Calculations on Tm2Co12P7 (space group P-6) with DFT-PBE yield a formation energy of -0.82 eV per atom.
Calculations on Al3N2P (space group P3m1) with DFT-PBE (remark: doubtful: it includes the strain energy of another functional's geometry) yield a formation energy of -0.87 eV per atom.
With DFT-PBE, we obtain for Ba3SeTe2 (space group P3m1) (P3m1 order with 31% unlike pairs) (remark: doubtful: it includes the strain energy of another functional's geometry) a formation energy of -1.81 eV per atom.
Calculations on intermetallic RuNi (space group R-3m) with DFT (LDA) yield a formation energy of 0.18 eV per atom.